Calculated properties

When the reaction Si-Si + H2O → Si-OH + H-Si of one molecule with one Si-Si bond in silicon-rich hydrogenated amorphous silicon nitride (SiN:H) with 13% H (modelled as Si52N56H16) (at one 2.6 Å bond picked for a low transition state, with the attacked Si bonded to 2 N and 2 Si, and the leaving Si to 1 N and 3 Si at angles of 109°, 112° and 126° to the bond) is calculated with r2SCAN+rVV10 (remark: this method missed its lab check on reaction energies; the glass is a bond-switching model), the Gibbs free energy of reaction at 25 °C with each gas at 1 bar is -0.67 eV, the Gibbs free energy of reaction at 400 °C with each gas at 1 bar is -0.03 eV and the Gibbs free energy of reaction at 900 °C with each gas at 1 bar is 0.78 eV.